- trigonal ZrSrTeO6 in P312, No. 149: MACE-MPA-0 (machine-learned potential) shear modulus (VRH average) 40.03 GPa, VRH Young's modulus 103.5 GPa, C11 185.7 GPa, C12 91.83 GPa, C13 42.52 GPa, C33 94.03 GPa
- monoclinic Ag4Ge2Te5S in Cm, No. 8: MACE-MPA-0 (machine-learned potential) shear modulus (VRH average) 9.99 GPa, VRH Young's modulus 27.39 GPa, maximum zone-centre phonon frequency ω_max of the modelled cell 245.5 cm⁻¹, E_mix (ref. Ag2GeS3 and Ag2GeTe3, both Cmc21) 9.504 meV/atom, Voigt-Reuss-Hill Poisson ratio ν_VRH 0.371, longitudinal sound speed in the polycrystalline material 2.941 km/s